Formula	Symmetry	System	Functional	Result
LaNbO8TaY	P2	+1.5% biaxial strain in the (001) plane	PBE	average electron effective mass 2.49 m_0
As2Ga4PSb	Pm	-	PET-MAD-S 1.6 (machine-learned potential)	Debye temperature (elastic) 321.6 K